Simulation summary

When NaCl in Fm-3m (in tension along [110], other stresses relaxed) is calculated with r²SCAN (remark: not checked against measurements; approximate; only a few wavevectors were tested), the true stress at the first instability (by a soft phonon) is 5.22 GPa and the engineering tensile strain at the first instability is 21.0 %.
When Ni3Al in #221 (L12 structure, in tension along [100], other stresses relaxed) is calculated with GGA-PBEsol (remark: not checked against measurements; approximate; only a few wavevectors were tested), the true stress at the first instability (an elastic one) is 19.0 GPa and the engineering tensile strain at the first instability is 11.7 %.